{"compound": "trigonal Ga3AlP4", "space_group": "P3m1", "system": "+1% uniaxial strain parallel to [0001]", "method": "DFT (PBEsol)", "conduction-band effective mass [m_0]": 0.29}
{"compound": "tetragonal GeSiS4", "space_group": "I-4", "system": "+3% uniaxial strain parallel to [001]", "method": "PBE0@PBE", "calculated bandgap [eV]": 4.06}
{"compound": "Na6MnCl8", "space_group": "Fm-3m", "system": "+3% uniaxial strain along [110], other dimensions held", "method": "DFT (PBEsol)", "net spin moment [μB/atom]": 0.33}
{"compound": "monoclinic MgCdFeF6", "space_group": "C2/c", "method": "DFT (r2SCAN)", "calculated lowest unoccupied minus highest occupied band energy on the Brillouin-zone sampling grid (can exceed the band gap, 0 if smaller than 0.1 eV) [eV]": 0.41}
{"compound": "tetragonal Hg2MnAs2O9", "space_group": "I4cm", "method": "PBE+U", "enthalpy of formation [eV atom⁻¹]": -1.25}
{"compound": "orthorhombic Ti2NbCN2", "space_group": "Amm2", "system": "biaxially strained by +0.5% in the (100) plane", "method": "DFT (r2SCAN)", "mean density of states in a window of roughly ±0.4 eV centred on EF [states/eV per atom]": 0.372, "E_strain [meV/atom]": 0.964, "avg. in-plane stress (+ = tension) [GPa]": 3.441}
{"compound": "tetragonal SrVP2", "space_group": "I4/mmm", "method": "PET-OMat-S (machine-learned potential)", "single-crystal elastic constant C44 [GPa]": 48.53}
{"compound": "SnGePb4", "space_group": "P3m1", "system": "at 1 GPa", "method": "DFT (r2SCAN)", "unit-cell parameter a [angstrom]": 4.666, "unit-cell parameter c [angstrom]": 11.62, "crystal density [g/cm3]": 7.732, "average nearest-neighbour interatomic distance [angstrom]": 2.824, "shortest Sn–X distance (X in the first shell) [angstrom]": 2.882, "longest Sn–X distance (X = first-shell neighbor) [angstrom]": 2.921}
{"compound": "orthorhombic Ga2AsCl", "space_group": "Pmn2_1", "system": "biaxially strained by +2% in the (001) plane", "method": "DFT (PBEsol)", "unit-cell parameter a [angstrom]": 4.024, "b lattice parameter [angstrom]": 5.822, "unit-cell parameter c [angstrom]": 9.057, "crystal density [g/cm3]": 3.910, "average nearest-neighbour interatomic distance [angstrom]": 2.427, "shortest Cl–X distance (X in the first shell) [angstrom]": 2.469}
{"compound": "CdHg2Te3", "space_group": "Imm2", "method": "Stillinger-Weber (force field)", "G_VRH [GPa]": 16.13, "Hill-averaged Young's modulus [GPa]": 42.94, "Poisson's ratio (Voigt–Reuss–Hill average)": 0.331, "polycrystalline P-wave velocity [km s⁻¹]": 2.951, "polycrystalline transverse sound velocity [km s⁻¹]": 1.482, "elastic Debye temperature θD [K]": 153.1}
{"compound": "trigonal Sc2AlN3", "space_group": "P-3m1", "method": "DFT (PBEsol)", "unit-cell parameter a [angstrom]": 3.078, "unit-cell parameter c [angstrom]": 7.485, "crystal density [g/cm3]": 4.297, "average nearest-neighbour interatomic distance [angstrom]": 2.155}
{"compound": "orthorhombic NbWMoSi6", "space_group": "Fmm2", "method": "DFT (PBE)", "mean density of states in a window of roughly ±0.2 eV centred on EF [states/eV per atom]": 0.284}
{"compound": "Cs2SnCdI6", "space_group": "P4/m", "method": "HSE06@PBE", "calculated bandgap [eV]": 1.16}
{"compound": "orthorhombic Ti2Tc3Mn", "space_group": "Cmcm", "method": "DFT (PBE)", "enthalpy of formation [eV atom⁻¹]": -0.21}
{"compound": "monoclinic Sb2S3", "space_group": "C2/m", "method": "PBE+D4", "enthalpy of formation [eV atom⁻¹]": -0.32, "experiment": "Sb2S3 (amorphous): formation enthalpy = -147.3 kJ/mol, or -0.3053 eV/atom (298 K, orange)"}
{"compound": "hexagonal Ni4MgSi", "space_group": "P-6m2", "method": "SevenNet-l3i5 (machine-learned potential)", "single-crystal elastic constant C44 [GPa]": 19.73}
{"compound": "monoclinic Hg2Zn2STe3", "space_group": "Pm", "method": "DFT (PBEsol)", "enthalpy of formation [eV atom⁻¹]": -0.25}
{"compound": "tetragonal MgZnO2", "space_group": "P4mm", "system": "+1.5% [001] uniaxial strain, lateral dimensions fixed", "method": "DFT (PBEsol)", "remark": "without LO-TO splitting", "highest Γ-point phonon frequency [1/cm]": 590}
{"compound": "HfSi2O6", "space_group": "C222", "method": "DFT-LDA", "conduction-band effective mass [m_0]": 0.57}
{"compound": "diaboleite (H4Pb2CuO4Cl2)", "system": "biaxially strained by -1% in the (001) plane", "method": "DFT (PBEsol)", "remark": "doubtful", "largest single-site spin moment (m_max) [μ_B]": 0.602, "E_strain [meV/atom]": 1.144}
{"compound": "tetragonal LiBiO2", "space_group": "P4mm", "method": "DFT (r2SCAN)", "remark": "doubtful: it includes the strain energy of another functional's geometry", "enthalpy of formation [eV atom⁻¹]": -1.51}
{"compound": "rhombohedral AlBAs2", "space_group": "R3m", "system": "fixed AlBP2 cell", "method": "DFT-LDA", "bulk elastic modulus [GPa]": 155}
{"compound": "RuCo3Ni", "space_group": "R3m", "method": "DFT (r2SCAN)", "net spin moment [μB/atom]": 1.31}
{"compound": "trigonal TiTaAlC", "space_group": "P-3m1", "method": "DFT (PBEsol)", "mean density of states in a window of roughly ±0.2 eV centred on EF [states/eV per atom]": 0.272}